First-principles data

B20 ruthenium monosilicide, Re_Si, on 1 of 16 sublattice sites / r2SCAN+rVV10 / computed highest occupied to lowest unoccupied eigenvalue gap 0.000 eV
Al4CO4 (aluminum tetraoxycarbide) [#36], P_O (site 2 of 3), on 1 of 16 sublattice sites / r²SCAN / computed highest occupied to lowest unoccupied eigenvalue gap 0.000 eV
KNaTa2O6 [#38], Sn_Ta, on 1 of 6 sublattice sites / HSE / computed highest occupied to lowest unoccupied eigenvalue gap 0.000 eV
Sc2MnTeO8 [#65], neutral V_Sc, 24-atom supercell / GGA-PBEsol / computed highest occupied to lowest unoccupied eigenvalue gap 0.000 eV
Ag2In2STe3 [#5], Cl_S, on 1 of 4 sublattice sites / LDA / computed highest occupied to lowest unoccupied eigenvalue gap 0.000 eV
HfS3 (hafnium trisulfide) [#11], Pd_Hf, on 1 of 8 sublattice sites / DD-r2SCANH / computed highest occupied to lowest unoccupied eigenvalue gap 1.215 eV
CdHg3S4 [#121], Sb_Cd, on 1 of 4 sublattice sites / GGA-PBEsol / computed highest occupied to lowest unoccupied eigenvalue gap 0.000 eV
KBe4As3 [#123], neutral V_As (8-fold site), 32-atom supercell / HSE12s / computed highest occupied to lowest unoccupied eigenvalue gap 0.000 eV / maximum atom-resolved spin moment 0.039 Bohr magnetons
Ba2SrCaS4 [P2/m], P substituting for S (next to 3 Ba, 1 Ca and 2 Sr), 1 in 16 / HSE / computed highest occupied to lowest unoccupied eigenvalue gap 1.221 eV / total spin moment m_s of the cell 1 Bohr magnetons / maximum atom-resolved spin moment 0.641 Bohr magnetons
Ge6S3Se2Te [#8], Al_Ge (next to 4 S, 1 Se and 1 Te), 16.7% Al doping / HSE / computed highest occupied to lowest unoccupied eigenvalue gap 0.000 eV
In4SnSe8 [#160], Br_Se (next to 3 In), on 1 of 16 sublattice sites / BEEF-vdW / computed highest occupied to lowest unoccupied eigenvalue gap 0.000 eV
CsCdZn3As3 [#25] / LDA / computed highest occupied to lowest unoccupied eigenvalue gap 0.000 eV
Cd2Sn2As3Sb [#5], P_As (site 1 of 2), on 1 of 12 sublattice sites / HSE / computed highest occupied to lowest unoccupied eigenvalue gap 0.182 eV
GeO2 (germanium dioxide) [#82], Sb_Ge, on 1 of 12 sublattice sites / DD-r2SCANH / computed highest occupied to lowest unoccupied eigenvalue gap 4.427 eV / total spin moment m_s of the cell 1 Bohr magnetons / maximum atom-resolved spin moment 0.247 Bohr magnetons
SnSi13 [#44] / AM05 / computed highest occupied to lowest unoccupied eigenvalue gap 0.130 eV
Ag8Zn4Sn4S4Te11I [#1] / HSE / computed highest occupied to lowest unoccupied eigenvalue gap 0.000 eV
Cd4Zn3Se2Te5 [#160], neutral V_Zn (site 1 of 3), 42-atom supercell / GGA-PBEsol / computed highest occupied to lowest unoccupied eigenvalue gap 0.000 eV
ZnO2 [Pa-3], Cu substituting for Zn, 1 in 16 / HSE / computed highest occupied to lowest unoccupied eigenvalue gap 2.534 eV / total spin moment m_s of the cell 1 Bohr magnetons / maximum atom-resolved spin moment 0.760 Bohr magnetons
Cs4Au3Ag [#25] / HSE / computed highest occupied to lowest unoccupied eigenvalue gap 0.000 eV
stannite Cu2HgSnTe4, Ag_Cu, on 1 of 8 sublattice sites / mBEEF / computed highest occupied to lowest unoccupied eigenvalue gap 0.000 eV
CdZnO2 [#160], neutral V_Zn (site 2 of 2), 32-atom supercell / CAM-B3LYP / computed highest occupied to lowest unoccupied eigenvalue gap 1.173 eV / total spin moment m_s of the cell 2 Bohr magnetons / maximum atom-resolved spin moment 0.539 Bohr magnetons
CrMnSb2O8 [#65], neutral Mn_Sb, 24-atom supercell / HSE (remark: not the ground state) / computed highest occupied to lowest unoccupied eigenvalue gap 0.000 eV / total spin moment m_s of the cell 16 Bohr magnetons / maximum atom-resolved spin moment 3.606 Bohr magnetons
InGa4BP6 [P1], neutral P vacancy (site 4 of 6), 24-atom cell / LDA / computed highest occupied to lowest unoccupied eigenvalue gap 0.000 eV
BiSb2Te3 [P-3m1] / HSE06+D3(BJ) / computed highest occupied to lowest unoccupied eigenvalue gap 0.038 eV